formula; case; method; remark; E_seg^FS, solute from a bulk substitutional site in Ir to the Ir fracture surface (negative = binding) [eV]
Co at the Ir(111)/bilayer graphene coincidence interface; one solute in every 0.83 nm², 13:16 surface cells coincident, 13.9° twist, graphene lattice strained by -0.5% and -0.5%; r2SCAN+rVV10; "not checked against measurements; an idealized interface, with no sites tried inside the graphene"; -0.33